DFT results

We ran PBE on BiF₃ in #62 (-4.5% equibiaxial strain in (001), other strain components zero) and found that its energy relative to the unstrained cell is 44.59 meV/atom and its mean in-plane stress, positive in tension is -11.23 GPa.